DFT results

When InY₅Te₄ [I4/m, no. 87] is calculated with r2SCAN+rVV10, the principal plasma energy ratio ħω_p,mid/ħω_p,max is 0.87, the integrated solar absorptance A_sol of an optically flat surface is 58 %, the light transmittance τ_v of a layer of thickness 200 nm under daylight illumination is 0.00 %, the −ε_1/ε_2 at 555 nm is 0.00, the 555 nm reflectivity is 36 % and the reflectance difference between polarizations at 555 nm is 4 points.

When Sc₃AsTe₂ [C2/m, no. 12] is calculated with r2SCAN, the principal plasma energy ratio ħω_p,mid/ħω_p,max is 0.97, the integrated solar absorptance A_sol of an optically flat surface is 61 %, the light transmittance τ_v of a layer of thickness 10 nm under daylight illumination is 53 %, the −ε_1/ε_2 at 633 nm is 0.00, the 633 nm reflectivity is 27 % and the reflectance difference between polarizations at 633 nm is 4 points.

When Hf₄BN₂ [C2/m, no. 12] is calculated with r2SCAN, the principal plasma energy ratio ħω_p,mid/ħω_p,max is 0.85, the integrated solar absorptance A_sol of an optically flat surface is 48 %, the light transmittance τ_v of a layer of thickness 10 nm under daylight illumination is 29 %, the −ε_1/ε_2 at 633 nm is 0.0294, the 633 nm reflectivity is 54 % and the reflectance difference between polarizations at 633 nm is 1 points.

We ran r2SCAN on Ni₅Fe₇ [P4/mmm, no. 123] and found that its principal plasma energy ratio ħω_p,mid/ħω_p,max is 1, its integrated solar absorptance A_sol of an optically flat surface is 35 %, its light transmittance τ_v of a layer of thickness 10 nm under daylight illumination is 18 %, its −ε_1/ε_2 at 633 nm is 0.13, its 633 nm reflectivity is 61 % and its reflectance difference between polarizations at 633 nm is 7 points.

When NdPrSb₄ [C2/m, no. 12] is calculated with r2SCAN, the principal plasma energy ratio ħω_p,mid/ħω_p,max is 0.76, the integrated solar absorptance A_sol of an optically flat surface is 46 %, the light transmittance τ_v of a layer of thickness 10 nm under daylight illumination is 36 %, the −ε_1/ε_2 at 633 nm is 0.00, the 633 nm reflectivity is 46 % and the reflectance difference between polarizations at 633 nm is 11 points.

When MoTi₄C₄N [R3̄m, no. 166] is calculated with r2SCAN+rVV10, the principal plasma energy ratio ħω_p,mid/ħω_p,max is 1, the integrated solar absorptance A_sol of an optically flat surface is 47 %, the light transmittance τ_v of a layer of thickness 10 nm under daylight illumination is 38 %, the −ε_1/ε_2 at 1064 nm is 0.82, the 1064 nm reflectivity is 72 % and the reflectance difference between polarizations at 1064 nm is 14 points.

We ran r2SCAN on MnW₂VB₄ [Imm2, no. 44] and found that its principal plasma energy ratio ħω_p,mid/ħω_p,max is 0.91, its integrated solar absorptance A_sol of an optically flat surface is 40 %, its light transmittance τ_v of a layer of thickness 200 nm under daylight illumination is 0.00 %, its −ε_1/ε_2 at 555 nm is 0.00, its 555 nm reflectivity is 54 % and its reflectance difference between polarizations at 555 nm is 3 points.

We ran r2SCAN on Al₄FeMn₃ [P4/mmm, no. 123] and found that its principal plasma energy ratio ħω_p,mid/ħω_p,max is 0.75, its integrated solar absorptance A_sol of an optically flat surface is 44 %, its light transmittance τ_v of a layer of thickness 10 nm under daylight illumination is 27 %, its −ε_1/ε_2 at 555 nm is 0.00, its 555 nm reflectivity is 49 % and its reflectance difference between polarizations at 555 nm is 7 points.

We ran r2SCAN on Co₆Pa₂B [Fm3̄m, no. 225] and found that its principal plasma energy ratio ħω_p,mid/ħω_p,max is 1, its integrated solar absorptance A_sol of an optically flat surface is 46 %, its light transmittance τ_v of a layer of thickness 200 nm under daylight illumination is 0.00 %, its −ε_1/ε_2 at 555 nm is 0.00, its 555 nm reflectivity is 52 % and its reflectance difference between polarizations at 555 nm is 0 points.

We ran r2SCAN on CoMg₃Sc₄ [P4/mmm, no. 123] and found that its principal plasma energy ratio ħω_p,mid/ħω_p,max is 1, its integrated solar absorptance A_sol of an optically flat surface is 42 %, its light transmittance τ_v of a layer of thickness 10 nm under daylight illumination is 32 %, its −ε_1/ε_2 at 633 nm is 0.25, its 633 nm reflectivity is 53 % and its reflectance difference between polarizations at 633 nm is 10 points.

We ran r2SCAN on In₂Mg₅Sr [Immm, no. 71] and found that its principal plasma energy ratio ħω_p,mid/ħω_p,max is 0.99, its integrated solar absorptance A_sol of an optically flat surface is 35 %, its light transmittance τ_v of a layer of thickness 10 nm under daylight illumination is 17 %, its −ε_1/ε_2 at 633 nm is 0.37, its 633 nm reflectivity is 67 % and its reflectance difference between polarizations at 633 nm is 6 points.

When Sn₂Ni₂Sr [P4/nmm, no. 129] is calculated with r2SCAN+rVV10, the principal plasma energy ratio ħω_p,mid/ħω_p,max is 1, the integrated solar absorptance A_sol of an optically flat surface is 39 %, the light transmittance τ_v of a layer of thickness 10 nm under daylight illumination is 44 %, the −ε_1/ε_2 at 633 nm is 0.64, the 633 nm reflectivity is 59 % and the reflectance difference between polarizations at 633 nm is 4 points.

We ran r2SCAN on ZnSc₂N [Cmcm, no. 63] and found that its principal plasma energy ratio ħω_p,mid/ħω_p,max is 0.50, its integrated solar absorptance A_sol of an optically flat surface is 50 %, its light transmittance τ_v of a layer of thickness 10 nm under daylight illumination is 36 %, its −ε_1/ε_2 at 633 nm is 0.00, its 633 nm reflectivity is 50 % and its reflectance difference between polarizations at 633 nm is 15 points.

We ran r2SCAN on Cu₄Er₃Ge₄ [Immm, no. 71] and found that its principal plasma energy ratio ħω_p,mid/ħω_p,max is 0.76, its integrated solar absorptance A_sol of an optically flat surface is 51 %, its light transmittance τ_v of a layer of thickness 10 nm under daylight illumination is 27 %, its −ε_1/ε_2 at 633 nm is 0.00, its 633 nm reflectivity is 48 % and its reflectance difference between polarizations at 633 nm is 2 points.

We ran r2SCAN+rVV10 on Zn₃AgY₄ [R3̄m, no. 166] and found that its principal plasma energy ratio ħω_p,mid/ħω_p,max is 1, its integrated solar absorptance A_sol of an optically flat surface is 47 %, its light transmittance τ_v of a layer of thickness 10 nm under daylight illumination is 32 %, its −ε_1/ε_2 at 633 nm is 0.00, its 633 nm reflectivity is 48 % and its reflectance difference between polarizations at 633 nm is 2 points.

When δ′-Ti₂N is calculated with r2SCAN, the principal plasma energy ratio ħω_p,mid/ħω_p,max is 1, the integrated solar absorptance A_sol of an optically flat surface is 43 %, the light transmittance τ_v of a layer of thickness 10 nm under daylight illumination is 23 %, the −ε_1/ε_2 at 633 nm is 0.01, the 633 nm reflectivity is 54 % and the reflectance difference between polarizations at 633 nm is 5 points.

We ran r2SCAN on AlNiCa₂O₅ [Ima2, no. 46] and found that its principal plasma energy ratio ħω_p,mid/ħω_p,max is 0.79, its integrated solar absorptance A_sol of an optically flat surface is 81 %, its light transmittance τ_v of a layer of thickness 10 nm under daylight illumination is 77 %, its −ε_1/ε_2 at 633 nm is 0.00, its 633 nm reflectivity is 23 % and its reflectance difference between polarizations at 633 nm is 17 points.

When La₃BaTe₄ [R3̄m, no. 166] is calculated with r2SCAN+rVV10, the principal plasma energy ratio ħω_p,mid/ħω_p,max is 1, the integrated solar absorptance A_sol of an optically flat surface is 59 % and the −ε_1/ε_2 at 300 nm is 0.00.

When Pd₈Fe₃ [C2/m, no. 12] is calculated with r2SCAN, the principal plasma energy ratio ħω_p,mid/ħω_p,max is 0.98, the integrated solar absorptance A_sol of an optically flat surface is 32 %, the light transmittance τ_v of a layer of thickness 10 nm under daylight illumination is 15 %, the −ε_1/ε_2 at 633 nm is 0.33, the 633 nm reflectivity is 67 % and the reflectance difference between polarizations at 633 nm is 4 points.

When Sn₂Pr [Cmmm, no. 65] is calculated with r2SCAN, the principal plasma energy ratio ħω_p,mid/ħω_p,max is 0.95, the integrated solar absorptance A_sol of an optically flat surface is 40 %, the light transmittance τ_v of a layer of thickness 10 nm under daylight illumination is 24 %, the −ε_1/ε_2 at 633 nm is 0.17, the 633 nm reflectivity is 57 % and the reflectance difference between polarizations at 633 nm is 3 points.

We ran r2SCAN on SnGaLa [P3m1, no. 156] (remark: only rough, in a semimetal) and found that its principal plasma energy ratio ħω_p,mid/ħω_p,max is 1.

When TiNiZn3 [Pm-3m] is calculated with r2SCAN, the principal plasma energy ratio ħω_p,mid/ħω_p,max is 1, the integrated solar absorptance A_sol of an optically flat surface is 44 %, the light transmittance τ_v of a layer of thickness 200 nm under daylight illumination is 0.00 %, the −ε_1/ε_2 at 555 nm is 0.00, the 555 nm reflectivity is 50 % and the reflectance difference between polarizations at 555 nm is 0 points.

We ran r2SCAN on AuY₂ [Pnma, no. 62] and found that its principal plasma energy ratio ħω_p,mid/ħω_p,max is 0.96, its integrated solar absorptance A_sol of an optically flat surface is 48 %, its −ε_1/ε_2 at 1550 nm is 0.00, its 1550 nm reflectivity is 56 % and its reflectance difference between polarizations at 1550 nm is 8 points.

When ZnCu₃ [P6̄m2, no. 187] is calculated with r2SCAN, the principal plasma energy ratio ħω_p,mid/ħω_p,max is 0.93, the integrated solar absorptance A_sol of an optically flat surface is 20 %, the light transmittance τ_v of a layer of thickness 10 nm under daylight illumination is 30 %, the −ε_1/ε_2 at 633 nm is 1.44, the 633 nm reflectivity is 79 % and the reflectance difference between polarizations at 633 nm is 3 points.